Simulation summary

| crystal | symmetry | method | remark | mixing energy relative to SnSi2Ge3 and PbSi2Ge3 in the Cm structure [meV per atom] |
|---|---|---|---|---|
| SnPbSi4Ge6 | P1, #1 | PBE+SOC | doubtful: it includes the strain energy of another functional's geometry | 1.697 |